First-principles data

six-coordinated surface site of ScF3(100), top Sc atom (originally bonded to 6 F) carrying 3 NMe2 (the surface has 3 F fewer), 1.62 nm² cell / r2SCAN+rVV10 (remark: a state may be metastable) / Bader partial charge on the scandium atom: 2.08 e / Σq_Bader over the ligands: -1.72 e / Δz(Sc), outward positive: 1.79 Å / shortest Sc–surface bond length: 2.07 Å / remaining surface coordination of the Sc atom, ligands excluded: 1